formula & space group & theory & remark & elastic constant (C11) [GPa] & elastic constant (C12) [GPa] & elastic constant (C13) [GPa] & elastic constant (C22) [GPa] & elastic constant (C23) [GPa] & elastic constant (C33) [GPa] \\
\hline
CdC5ONH5Cl2 & C2/c & r²SCAN+rVV10 & elastically unstable & 30.1 & 15.8 & 14.0 & 35.7 & 23.0 & 44.1 \\